Simulation summary

Q: What does GGA-PBE give for InScTe3 (Cc, No. 9)?
A: The mean distance between the scandium site and the 5 closest atoms is 2.904 Å.

Task: estimate the GGA-PBEsol result for ordered Sc0.6Ga0.2Al0.2N (Cm, No. 8).
Answer: mean distance between the scandium site and the 5 closest atoms 2.199 Å